Simulation summary

ScGaAlInO₆ (R3, #146), Al_In⁰ defect, 40-atom supercell, elemental reference states by PET-MAD-S 1.6 (machine-learned potential) → defect formation energy -3.12 eV
CaPt3O4 (Pm-3n), neutral O vacancy, 32-atom cell, from the pure elements by DFT (PBE) → defect formation energy 2.65 eV
CsSrGa4H4 (P2/m), neutral H vacancy (site 2 of 2), 40-atom cell, from the pure elements by AM05 (remark: doubtful: it includes the strain energy of another functional's geometry) → defect formation energy 0.66 eV
alpha-FeSi₂, Nᵢ⁰ defect, 24-atom supercell, elemental reference states by DFT (r2SCAN) (remark: doubtful: it includes the strain energy of another functional's geometry) → defect formation energy 1.00 eV
Hf₃ZrS₅Se₃ (Cm, #8), v_Se⁰ defect (site 1 of 3), 24-atom supercell, elemental reference states by PBE+D3(BJ) → defect formation energy 3.67 eV
Sn₅SiGe₆ (P3m1, #156), v_Ge⁰ defect (site 4 of 6), 36-atom supercell, elemental reference states by SevenNet-l3i5 (machine-learned potential) → defect formation energy 0.78 eV
InGa₂P₃ (P6₃mc, #186), v_In⁰ defect, 36-atom supercell, elemental reference states by PBEsol+D3(BJ) (remark: doubtful: it includes the strain energy of another functional's geometry) → defect formation energy 3.86 eV
zinc-blende HfC, v_Hf⁰ defect, Hf-rich case, periodic cell with 32 atoms by DFT (PBE) (remark: doubtful: it includes the strain energy of another functional's geometry) → defect formation energy 8.17 eV